Computed values

sodium aluminum tetrafluoride (NaAlF4) [Cmcm] / r²SCAN shifted to the HSE06 gap / n_∞: 1.34 / electronic contribution to the dielectric constant: 1.79 / real part of the complex refractive index at 589 nm: 1.34 / long-wavelength Δn: 0.003 / double refraction for 589 nm light: 0.003 / Abbe coefficient: 140
CeLi2Br6 [P-31c] / r²SCAN+rVV10 shifted to the HSE06 gap / n_∞: 1.99 / electronic contribution to the dielectric constant: 3.97 / real part of the complex refractive index at 589 nm: 2.13 / long-wavelength Δn: 0.061 / double refraction for 589 nm light: 0.088 / absorption threshold for vertical transitions at α = 1 μm⁻¹: 2.83 eV
PaK2Cl6 [C2/m] / r²SCAN+rVV10 shifted to the HSE06 gap / n_∞: 1.65 / electronic contribution to the dielectric constant: 2.73 / real part of the complex refractive index at 589 nm: 1.67 / long-wavelength Δn: 0.009 / double refraction for 589 nm light: 0.009 / Abbe coefficient: 47
In2PbBaBr6 [R3] / r²SCAN shifted to the HSE06 gap + SOC / n_∞: 2.18 / electronic contribution to the dielectric constant: 4.76 / real part of the complex refractive index at 589 nm: 2.34 / long-wavelength Δn: 0.011 / double refraction for 589 nm light: 0.061 / absorption threshold for vertical transitions at α = 1 μm⁻¹: 2.60 eV
Np3URb3Se8 [R-3m] / r²SCAN+rVV10 shifted to the HSE06 gap / n_∞: 2.32 / electronic contribution to the dielectric constant: 5.40 / real part of the complex refractive index at 589 nm: 2.62 / long-wavelength Δn: 0.353 / double refraction for 589 nm light: 0.697 / absorption threshold for vertical transitions at α = 1 μm⁻¹: 1.83 eV
RaSb2F12 [C2] / r²SCAN+rVV10 shifted to the HSE06 gap / n_∞: 1.46 / electronic contribution to the dielectric constant: 2.13 / real part of the complex refractive index at 589 nm: 1.47 / long-wavelength Δn: 0.009 / double refraction for 589 nm light: 0.009 / Abbe coefficient: 88
CuCeBaSe3 [Cmcm] / r²SCAN+rVV10 shifted to the HSE06 gap / n_∞: 2.37 / electronic contribution to the dielectric constant: 5.62 / real part of the complex refractive index at 589 nm: 2.48 / long-wavelength Δn: 0.077 / double refraction for 589 nm light: 0.100 / absorption threshold for vertical transitions at α = 1 μm⁻¹: 2.85 eV
C13H12FNO4 [P-1] / r²SCAN+rVV10 shifted to the HSE06 gap / n_∞: 1.77 / electronic contribution to the dielectric constant: 3.12 / real part of the complex refractive index at 589 nm: 1.84 / long-wavelength Δn: 0.516 / double refraction for 589 nm light: 0.638 / Abbe coefficient: 13
TlNa4Cl5 [Immm] / r²SCAN+rVV10 shifted to the HSE06 gap / n_∞: 1.74 / electronic contribution to the dielectric constant: 3.04 / real part of the complex refractive index at 589 nm: 1.78 / long-wavelength Δn: 0.055 / double refraction for 589 nm light: 0.067 / Abbe coefficient: 25
C4H7N3O2 [P21/c] / r²SCAN+rVV10 shifted to the HSE06 gap / n_∞: 1.74 / electronic contribution to the dielectric constant: 3.04 / real part of the complex refractive index at 589 nm: 1.78 / long-wavelength Δn: 0.381 / double refraction for 589 nm light: 0.429 / Abbe coefficient: 25
NpRa2NaO6 [Fm-3m] / r²SCAN shifted to the HSE06 gap + SOC / n_∞: 1.98 / electronic contribution to the dielectric constant: 3.94 / real part of the complex refractive index at 589 nm: 2.04 / absorption threshold for vertical transitions at α = 1 μm⁻¹: 3.01 eV / calculated absorption onset relative to the band gap: 0.28 eV / absorption threshold for vertical transitions at α = 10 μm⁻¹: 4.79 eV
C12H13B2N [P-1] / r²SCAN+rVV10 shifted to the HSE06 gap / n_∞: 1.90 / electronic contribution to the dielectric constant: 3.61 / real part of the complex refractive index at 589 nm: 1.99 / long-wavelength Δn: 0.508 / double refraction for 589 nm light: 0.627 / Abbe coefficient: 11